Calculated properties

| Compound | Symmetry | Method | Remark | Magnetic moment [μB per atom] |
|---|---|---|---|---|
| CdTl2GeS4 | I-42m, No. 121 | r²SCAN+rVV10 | - | 0.0 |
| NiTlF6 | R-3, No. 148 | r²SCAN+rVV10 | - | 0.0 |
| CaB2C6 | Cmcm, No. 63 | DFT (r2SCAN) | - | 0.0 |
| SnNbP3O12 | R3c, No. 161 | r²SCANh | - | 0.0 |
| Sn15ZrO32 | Fmmm, No. 69 | B3LYP | - | 0.0 |
| Hf2LaF11 | Ibam, No. 72 | DFT (r2SCAN) | - | 0.0 |
| Sc2Br3 | C2/m, No. 12 | vdW-DF3-opt2 | - | 0.0 |
| Ru2Be2Ga | I4/mmm | DFT (r2SCAN) | the magnetic order is undecided | 0.0 |
| Li2Ca3Zn2P4 | P-3m1 | r²SCAN+rVV10 | - | 0.0 |
| Ga8CoY2 | P4/mmm, No. 123 | DFT (r2SCAN) | - | 0.0 |
| Rh2Ru | I4/mmm, No. 139 | DFT (r2SCAN) | - | 0.0 |
| CdLuCsTe3 | Cmcm, No. 63 | HSEsol | - | 0.0 |
| OsPbO3 | Fd-3m, No. 227 | r²SCAN+rVV10 | - | 0.0 |
| SrCrTeO6 | C2 | r²SCAN+U | - | 0.0 |
| Al8Cu4Tb | I4/mmm, No. 139 | DFT (r2SCAN) | 4f moments left out | 0.0 |
| SnZn2GeSb4 | I-4, No. 82 | hybrid DFT (HSE06) | - | 0.0 |
| BiPb15Te16 | Im-3m, No. 229 | HSEsol | - | 0.0 |
| wolframite-type MgWO4 | P2/c | r²SCAN+rVV10 | - | 0.0 |
| TaNi16Sr15O48 | P1, No. 1 | r²SCAN+U | the magnetic order is undecided | 0.0 |
| spinel Rh2CoS4 | - | r²SCANh | - | 0.0 |
| Zn3Zr | P63/mmc, No. 194 | DFT-LDA | - | 0.0 |
| Al2IrO6 | P321 | DFT (r2SCAN) | - | 0.0 |
| Hf2ScSb | Cmcm, No. 63 | r²SCAN+rVV10 | - | 0.0 |
| Fr3As2Cl9 | Pnma, No. 62 | r²SCAN+rVV10 | - | 0.0 |
| TiGe16Si15S48 | P1, No. 1 | r²SCAN+D4 | - | 0.0 |
| GaCu3Nb2 | P63/mmc, No. 194 | DFT (r2SCAN) | the magnetic order is undecided | 0.2 |
| Pr2Mo3O12 | C2/c | DFT (r2SCAN) | 4f moments left out | 0.0 |
| Ir2Pt | P-3m1 | r²SCAN+rVV10 | - | 0.0 |
| maslovite (PtBiTe) | - | DFT (r2SCAN) | - | 0.0 |
| K3LaP2O8 | P21/m, No. 11 | DFT (r2SCAN) | - | 0.0 |
| ZnRh2B | Cmcm, No. 63 | DFT (r2SCAN) | - | 0.0 |
| Zn4Se3S | R3m | r²SCAN+rVV10 | - | 0.0 |